DFT results

V5Cu [Cmmm]; r²SCAN (remark: without LO-TO splitting); top optical phonon 279 cm-1
orthorhombic tridymite (silicon dioxide) [C2221], at 4.5 GPa; HSE06+BSE; binding energy of the lowest direct exciton 1.277 eV; refractive index at 589 nm with excitons 1.620; vs observed: SiO2 (amorphous, fused silica) at ambient pressure: refractive index 1.484 (at 313.2 nm); SiO2 (α-quartz, P3121) at ambient pressure: exciton binding energy 0.6 eV (single crystal, approximate, absorption edge minus first exciton peak)
tetragonal LaAuGa6 [P4/mmm], +1% biaxial strain in the (100) plane; PET-OMat-S (machine-learned potential) (remark: without LO-TO splitting); top optical phonon 238 cm-1
tetragonal TiIrCoGe [I-4m2], +1% uniaxial strain along [001]; PET-OMat-S (machine-learned potential) (remark: without LO-TO splitting); top optical phonon 276 cm-1
monoclinic ordered PbS0.5Se0.5 [C2/m]; r²SCAN (remark: doubtful); mean electron mass 0.16 m_e
tetragonal CaTe2 [I4/mcm]; GGA-PBEsol (remark: without LO-TO splitting); top optical phonon 181 cm-1
tetragonal BiTaSe4 [I41/a]; GGA-PBEsol; calculated band gap 0.45 eV
RbCrS2 [R3m], +2% biaxial strain in the (10-10) plane; PBEsol0 (remark: doubtful: the step to a band edge, which was taken from another method's bands, may not hold here); calculated band gap 2.97 eV
rhombohedral ordered MgSe0.8Te0.2 [R3m]; GGA-PBEsol; energy of formation -1.12 eV/atom
orthorhombic Hf3NbN4 [Pmm2]; GGA-PBEsol; energy of formation -1.44 eV/atom
tetragonal TaIr2Cu [P4/mmm], on the lattice of TaCo2Cu; GGA-PBEsol; density of states within about 0.2 eV of the Fermi level 0.138 states/eV per atom; Drude plasma energy (mean over directions) 4.117 eV; Drude plasma energy (in the basal plane) 4.269 eV; Drude plasma energy (along c) 3.796 eV; resistivity times mean free path, ρλ (mean over directions) 22.88 10⁻¹⁶ Ω m²; resistivity times mean free path, ρλ (in the basal plane) 21.54 10⁻¹⁶ Ω m²
hexagonal TaPtCu [P-6m2]; HSE06; elastic constant C13 99.82 GPa; elastic constant C33 510.8 GPa; elastic constant C44 44.69 GPa; Poisson's ratio (Hill average) 0.346; longitudinal speed of sound in a polycrystal 4.558 km/s; transverse speed of sound in a polycrystal 2.209 km/s
cubic ordered Hf0.5Zr0.5Mo [Fm-3m]; GGA-PBEsol (remark: without LO-TO splitting); top optical phonon 194 cm-1
hexagonal TiNbAl [P63/mmc]; HSE06; density of states within about 0.2 eV of the Fermi level 0.287 states/eV per atom; shear modulus (Hill average) 88.64 GPa; Young's modulus (Hill average) 222.5 GPa; elastic constant C11 285.2 GPa; elastic constant C12 103.0 GPa; elastic constant C13 72.57 GPa
tetragonal HfZrIn [P4/nmm]; HISS; volume 23.1 Å³/atom
cubic KYRuH6 [F-43m]; N12; shear modulus (Hill average) 33.85 GPa; Young's modulus (Hill average) 86.37 GPa; elastic constant C11 127.5 GPa; elastic constant C12 32.63 GPa; elastic constant C44 26.93 GPa
orthorhombic Hf2NbRh6Zn3 [Immm], -2.25% uniaxial strain along [010], other dimensions held; GGA-PBEsol (remark: without LO-TO splitting); top optical phonon 236 cm-1
trigonal ordered Ga0.5Al0.5Te0.125Se0.875 [P3m1], +1% uniaxial strain along [11-20]; HSE06+D3(BJ); calculated smallest direct gap 1.825 eV; energy relative to the unstrained cell 0.698 meV/atom; uniaxial stress, positive in tension 0.910 GPa
orthorhombic KAu2PSe4 [I222], at 6 GPa; HSE06; lowest optical phonon at the zone centre (negative if imaginary) -31.78 cm⁻¹
tetragonal RuNi4Al5 [P4/mmm]; GGA-PBEsol; lowest optical phonon at the zone centre (negative if imaginary) 92.95 cm⁻¹; resistivity from phonons at 300 K (in the basal plane) 8.778 μΩ cm; resistivity from phonons at 300 K (along c) 11.85 μΩ cm; electron-phonon coupling constant λ 0.240; electrons' mean free path at 300 K 13.10 nm
Ag2CdSnSTe3 [Cm]; vdW-DF2; energy of formation -0.27 eV/atom
cubic Y3HfO [Pm-3m]; HSE06; calculated band gap 0.00 eV
rhombohedral SrCoF6 [R-3m], +0.75% uniaxial strain along [1-100]; PET-OMat-S (machine-learned potential); energy relative to the unstrained cell 0.070 meV/atom; uniaxial stress, positive in tension 0.191 GPa
monoclinic ordered In0.25Ga0.5Al0.25As [C2/m]; LDA; volume 19.3 Å³/atom
tetragonal Cs2SrMnI5Br [I4mm]; r2SCAN+rVV10 (remark: doubtful: the cell and its end members may not have kept one structure); energy of mixing from Cs2SrMnBr6 and Cs2SrMnI6 in the Fm-3m structure 2.966 meV/atom
orthorhombic ordered Cs0.5Rb0.5Te [Pmc21]; LAK (remark: doubtful: it includes the strain energy of another functional's geometry); energy of mixing from CsTe and RbTe in the Pbam structure 8.997 meV/atom
tetragonal yttrium nickel borocarbide [I4/mmm], -1.2% biaxial strain in the (100) plane; LDA; density of states within about 0.2 eV of the Fermi level 0.468 states/eV per atom
orthorhombic NbSi [Pnma]; r2SCAN+rVV10 (remark: doubtful: it includes the strain energy of another functional's geometry); energy relative to the Cmcm structure 18.84 meV/atom
rhombohedral CdZn6Se7 [R3m]; Stillinger-Weber (force field); lowest optical phonon at the zone centre (negative if imaginary) 29.32 cm⁻¹
rhombohedral Pb3HgTe4 [R3m]; MACE-MPA-0 (machine-learned potential) (remark: without LO-TO splitting); top optical phonon 128 cm-1
hexagonal Ti2InO [P63/mmc]; SG4 (remark: without LO-TO splitting); top optical phonon 480 cm-1
hexagonal TiVS2Te2 [P-6m2]; optB88-vdW; energy of formation -0.81 eV/atom